Calculated properties

a-Si3N4 surface bearing 4.3 NH2 groups and 4.3 NH groups per nm², reaction N-H* + HfCp(OMe)3 → N-Hf(OMe)3* + CpH (HfCp(OMe)3 = (cyclopentadienyl)trimethoxohafnium), surface cell area 1.16 nm² / optB88-vdW//r²SCAN+rVV10 (remark: r2SCAN+rVV10 missed its lab check on barriers; its edge-sharing tetrahedra may be unusually reactive; one patch of a glass that a learned potential made; the slab has a lower form) / activation barrier from the adsorbed state: 1.14 eV / ΔE_TS (vs. separated reactants): -0.17 eV
α-cristobalite SiO2(101) with 4.9 single silanols per nm², etch step (*O)3SiH + HF(g) + H2O(g) → (*O)2SiHF + *OH + H2O(g) (HF breaking the Si-O back bond, with H2O as the proton's relay), 1.63 nm² cell / HSE06-D3(BJ)//r²SCAN+rVV10 with a CCSD(T) cluster correction (remark: r2SCAN+rVV10 missed its lab check on barriers) / activation energy from the adsorbed state: 1.33 eV / transition state energy E_TS referenced to the free reactants: 0.13 eV / transition-state energy relative to the adsorbed products: 0.50 eV
Si(100)-(2×1), with one H on each dimer atom, etch step (*O)(*Si)(*SiH)SiF + HF(g) → (*O)(*SiH)SiF2 + *SiH (HF breaking the Si-Si back bond; O inserted in one of its back bonds), 1.18 nm² cell / HSE06-D3(BJ)//r²SCAN+rVV10 (remark: r2SCAN+rVV10 missed its lab check on barriers) / activation energy from the adsorbed state: 1.73 eV / apparent activation barrier relative to the separated reactants: 1.38 eV / activation energy of the reverse reaction: 2.69 eV
bare W(110), reaction C6H9* + H2O → hexyne + OH* at a full inhibitor layer of 3-hexyne (bound by hexyne → C6H9* + ½ H2; 3.4 per nm²), 1.48 nm² cell / optB88-vdW//r²SCAN+rVV10 (remark: r2SCAN+rVV10 missed its lab check on layers' densities and losses) / activation barrier from the adsorbed state: 0.17 eV / ΔE_TS (vs. separated reactants): -0.09 eV / ΔE, separated reactants → adsorbed products: -1.09 eV / overall energy change of reaction from isolated reactants to isolated products: 1.95 eV / energy cost of desorbing the volatile by-product: 3.05 eV